1. the reaction Al(CH2CHCH2)* → Al* + CH2CHCH2* on Al/Co-terminated CoAl(110): harmonic transition-state theory on r²SCAN+rVV10//rev-vdW-DF2 (remark: the same calculation in rev-vdW-DF2 missed its lab check on barriers; the slab's lower magnetic state isn't used) 200 °C forward rate constant, log10(k/s⁻¹) 1.5, 300 °C forward rate constant, log10(k/s⁻¹) 3.7, 400 °C forward rate constant, log10(k/s⁻¹) 5.2, log10 of the reverse rate coefficient in s⁻¹ per surface site at 300 °C, for unit coverages of the reacting species 6.1